Calculated properties

PBEsol on HSE06 geometries gives the F–Fe complex (F_N–Fe_Ga) in wurtzite gallium nitride (charge +2, spin 5/2, about Cs symmetry, nucleus: Fe with 3 N at 1.91 to 1.92 Å and 1 F at 2.10 Å, part of the defect and with the most spin) (remark: transition-metal guests' couplings missed their lab check; the orbital term is left out, and may be large) an isotropic hyperfine constant a of iron-57 of -2.54 MHz and an axial component T of the ⁵⁷Fe hyperfine tensor (A∥ = a_iso + 2T) of -0.17 MHz.